the inverse trirutile Cr$_2$WO$_6$(100) surface (P4$_2$/mnm) was studied in r²SCAN+U, where its E$_{surf}$ equals 1.55 J/m2.
Within r2SCAN meta-GGA, ZnMnF$_6$ (R$\bar{3}$) is found to have a formation energy from the elements of -2.66 eV atom⁻¹.
Within linear response in r²SCAN, Pd$_2$CuSi$_4$ (R$\bar{3}$m) is found to have an electron-phonon coupling constant λ of 0.93.
Li$_2$PdH$_2$ (I4/mmm) was studied in r²SCAN+rVV10, where its net spin moment equals 0.00 μB/atom.
Within r2SCAN meta-GGA, SrNi5P2 (R-3m) is found to have a formation energy from the elements of -0.54 eV atom⁻¹.
Ta$_3$WTe$_2$S$_6$ (Imm2) was studied in vdW-DF3-opt2, where its cell volume per atom equals 20.8 Å³ per atom.
Within isotropic Eliashberg theory in r²SCAN, ordered Hf$_{0.25}$Zr$_{0.75}$N (R$\bar{3}$m) is found to have a r2SCAN-based critical temperature within the isotropic Migdal–Eliashberg formalism of 12.7 K.
Within r²SCAN+rVV10, trigonal iron thiogallate is found to have a bulk elastic modulus of 43 GPa.
Within r2SCAN meta-GGA, Sr3GeO5 (I4cm) is found to have a calculated Kane energy at the minimum direct band gap of 0.76 eV.
Ce$_2$ThO$_6$ (Immm) was studied in HSE06, with a core hole and no reference, where its mean E$_B$(O 1s) from core-hole HSE06 equals 525.85 eV.
When MgZn2 (P63/mmc) is measured, the formation enthalpy is -32.7 kJ/mol (MgZn2 type (C14), 298 K). eta-MgZn$_2$ was studied in r²SCAN+rVV10, where its formation energy from the elements equals -0.16 eV atom⁻¹.
Cu$_2$ZnSiSeS$_3$ (Cm) was studied in r2SCAN meta-GGA, where its integrated intensity of the strongest infrared band equals 543 km/mol per formula unit, its volume-normalised total infrared band strength equals 14.18 km/mol per Å³, its relative contribution of the strongest band to the total infrared intensity equals 26 % and its highest zone-centre vibrational wavenumber excluding the longitudinal-optical (LO) shift equals 490 cm-1.
Cd$_4$BeTe$_5$ (Imm2) was studied in r²SCAN+rVV10, where its shear modulus μ equals 17 GPa and its tensile modulus equals 44 GPa.
La$_5$AuIn$_2$ (I4/mcm) was studied in r2SCAN meta-GGA, where its maximum on-site magnetic moment equals 0.21 Bohr magnetons, its μ_0M_s equals 0.01 T, its magnitude of the spin polarization at the Fermi level equals 25 % and its FM stabilisation energy against the most favourable competing order equals 7 meV per magnetic atom.
Within r2SCAN meta-GGA, the SrZn$_5$(21$\bar{3}$2) surface (P6/mmm) is found to have a work function φ of 3.42 eV.
the anticotunnite sodium sulfide(210) surface was studied in r²SCAN+rVV10, where its E$_{surf}$ equals 0.56 J/m2.